DFT results

LDA gives ordered ZnSe0.75Te0.25 (No. 25) ([100], [001] shear strain component = +1.8%) a calculated band gap Eg of 1.03 eV.
r2SCAN50 gives ZrSn3S7Se (No. 156) a calculated band gap Eg of 3.87 eV.
WC gives SrTaN2 (No. 166) a calculated band gap Eg of 0.00 eV.
r2SCAN+rVV10 gives TaNi (Cmcm) a calculated band gap Eg of 0.00 eV.
rVV10 predicts that PtPdTe3S (No. 156) has a calculated band gap Eg of 0.00 eV.
HISS+SOC predicts that LiLa2AuO2Te2 (No. 115) has a calculated band gap Eg of 2.10 eV.
LDA gives LaHS2 (No. 11) (-2% [100] uniaxial strain) a calculated band gap Eg of 2.32 eV.
SCAN predicts that ordered Sn0.5Ge0.25Si0.25 (No. 25) (at 1 GPa) has a calculated band gap Eg of 0.00 eV.